Computed values

BaIrIn₂ intermetallic (Cmcm, no. 63) by r2SCAN -> critical temperature T_c (Coulomb pseudopotential μ* = 0.10) 0.51 K, critical temperature T_c (Coulomb pseudopotential μ* = 0.16) 0.00 K
ScO₂ (scandium oxide) (C2/m, no. 12), 300 K by r2SCAN -> percentage ratio of third-order to harmonic forces under classical thermal sampling 16, 4ph percentage of the scattering rate of heat-carrying modes 4, percentage contribution of tunneling to thermal conductivity 1